TaCo5 (C2/m, no. 12)
functional: DFT-HSE06
total magnetic moment per atom: 1.41 μB/atom

UPt4B (P6/mmm), +0.5% biaxial strain in the (11-20) plane
functional: PBEsol+SOC
total magnetic moment per atom: 0.28 μB/atom

Co2Al3Ni3 (Pm)
functional: DFT-PBEsol
total magnetic moment per atom: 0.18 μB/atom

Co4Pt5Ni (P2/m, no. 10)
functional: DFT-PBEsol
total magnetic moment per atom: 0.98 μB/atom

RhCo3Ni2Ga6 (I4/mmm, no. 139), +3% biaxial strain in the (110) plane, other dimensions held
functional: DFT-HSE06
total magnetic moment per atom: 0.38 μB/atom

CaCoNiSi2 (I-4m2), on the lattice of CaCoNiGe2
functional: DFT-HSE06
total magnetic moment per atom: 0.24 μB/atom

Mg2Mn2S3Se (C2/m, no. 12)
functional: revPBE0
total magnetic moment per atom: 0.00 μB/atom

Mn2S3 (R-3c), at 4.5 GPa
functional: DFT-HSE06
total magnetic moment per atom: 0.00 μB/atom

Cs2CrClBr5 (I4mm), spins ferromagnetic
functional: DFT-r2SCAN
total magnetic moment per atom: 0.23 μB/atom

Sr2RuAlO6 (Fm-3m, no. 225)
functional: DFT (LDA)
remark: not the ground state
total magnetic moment per atom: 0.14 μB/atom

Ag3Ni2F7 (I4/mmm, no. 139), at 16 GPa
functional: DFT-r2SCAN
total magnetic moment per atom: 0.33 μB/atom

CoNiPt2 (P-1, no. 2)
functional: DFT-r2SCAN
total magnetic moment per atom: 0.91 μB/atom